First-principles data

| compound | symmetry | theory | optical absorption per unit volume of a small spherical particle in water between 400 and 700 nm [μm²/μm³] | optical absorption per unit volume of a small spherical particle in water between 700 and 1350 nm [μm²/μm³] |
|---|---|---|---|---|
| CaMg5Ni2 | Immm | DFT (r2SCAN) | 16 | 4.7 |
| Pd₃Pt₂Zn₂ | C2/m | DFT (r2SCAN) | 17 | 3.9 |
| Ag₅La₆Y | Cmmm | DFT (r2SCAN) | 27 | 5.2 |
| Pd3Zn | I4/mmm | DFT (r2SCAN) | 17 | 3.5 |
| BaIn4 | C2/m | DFT (r2SCAN) | 12 | 4.3 |
| AgBa₂Sn₂Zn | P-6m2 | DFT (r2SCAN) | 21 | 6.6 |
| AuCHfZr | R3m | DFT (r2SCAN) | 17 | 5.9 |
| Ga₄In₂La₃ | C2/m | DFT (r2SCAN) | 14 | 5.2 |
| GaNiPd₂ | Fm-3m | DFT (r2SCAN) | 17 | 7.0 |
| Sn₄TaTi | I4/mcm | DFT (r2SCAN) | 13 | 5.4 |
| Hf₂MoV₃ | R-3m | DFT (r2SCAN) | 9.7 | 3.8 |
| Cu₂GaPd₅ | Pbam | DFT (r2SCAN) | 19 | 4.3 |
| MgY₂ | P4/mmm | DFT (r2SCAN) | 20 | 7.1 |
| CaRh4Bi12 | Im-3 | r2SCAN+rVV10 | 12 | 3.3 |
| Hf₃N₈NbZr₃ | R-3m | DFT (r2SCAN) | 39 | 4.0 |
| Sn₃Y | Cmcm | DFT (r2SCAN) | 15 | 3.2 |
| Cu₄NaSb₂ | R-3m | DFT (r2SCAN) | 15 | 8.3 |
| AlCaMg₆ | Amm2 | DFT (r2SCAN) | 10 | 2.6 |
| Ca₄PdPt | P4/mmm | DFT (r2SCAN) | 45 | 4.5 |
| Y4SbAsTe2 | P2/m | r2SCAN+rVV10 | 11 | 17 |
| CaRh₃ | C2/m | DFT (r2SCAN) | 14 | 3.3 |
| La4Sb2PTe | P2/m | r2SCAN+rVV10 | 11 | 3.9 |
| HoAuAl | Pnma | DFT (r2SCAN) | 21 | 5.7 |
| FeGe₃Mn₂ | Cmmm | DFT (r2SCAN) | 15 | 5.2 |